Task: estimate the DFT-r2SCAN result for CaNdNi6 (R3m).
Answer: formation enthalpy -0.21 eV atom⁻¹

Q: What does r²SCAN+rVV10 give for RuIr2O7 (P42/mnm)?
A: The formation enthalpy is -0.93 eV atom⁻¹.

Task: estimate the DFT-r2SCAN result for Co1 Ni2 Se6 (Pbca).
Answer: formation enthalpy -0.32 eV atom⁻¹

Q: What does DFT-r2SCAN give for C1 Th1 (R-3m)?
A: The formation enthalpy is -0.37 eV atom⁻¹.
As measured, C1 Th1 (Fm-3m) has a formation enthalpy of -125.6 kJ/mol (298 K).

Task: estimate the DFT-r2SCAN result for Hg1 O2 Rb2 (I4/mmm).
Answer: formation enthalpy -1.16 eV atom⁻¹

Task: estimate the DFT-r2SCAN result for Ge1 Re4 Tc5 (Amm2).
Answer: formation enthalpy -0.03 eV atom⁻¹

Q: What does r²SCAN+rVV10 give for V2Au3P3 (C2/m)?
A: The formation enthalpy is -0.43 eV atom⁻¹.

Q: What does DFT-r2SCAN give for V2MnCo3Si2 (Pn-3m)?
A: The formation enthalpy is -0.45 eV atom⁻¹.

Task: estimate the DFT-r2SCAN result for Ge1 Si1 Sn2 (P2/m).
Answer: formation enthalpy 0.09 eV atom⁻¹

Task: estimate the DFT-r2SCAN result for C2 Mn3 V4 (I4/mmm).
Answer: formation enthalpy -0.36 eV atom⁻¹

Task: estimate the r²SCAN+rVV10 result for As4 Fe2 Ni2 Pd1 (C2/m).
Answer: formation enthalpy -0.13 eV atom⁻¹

Q: What does DFT-r2SCAN give for Be2 Mg1 V1 (Pmm2)?
A: The formation enthalpy is -0.01 eV atom⁻¹.

Q: What does r²SCAN+rVV10 give for Al2 Te3 (C2/m) (without spin polarization)?
A: The formation enthalpy is -0.50 eV atom⁻¹.
When Al2 Te3 (phase not stated) is measured, the formation enthalpy is -78 kcal/mol, or -0.676 eV/atom (298 K, combustion microbomb calorimetry).

Task: estimate the optB86b-vdW result for Cl1 Cu1 Te2 (Cmce).
Answer: formation enthalpy -0.30 eV atom⁻¹

Task: estimate the DFT-r2SCAN result for Nb4Mn6NiBe (P-3m1).
Answer: formation enthalpy -0.08 eV atom⁻¹

Task: estimate the HSEsol result for As1 Ba1 Na1 (P63/mmc).
Answer: formation enthalpy -0.95 eV atom⁻¹